Compound, Symmetry, System, Functional, Result
NaLi2Bi, "R3m, #160", -, SG4, V/N 25 Å3/atom
Cs2O8IBr, I-4m2, +1.5% biaxial strain in the (001) plane, LDA, computed band gap Eg 2.6 eV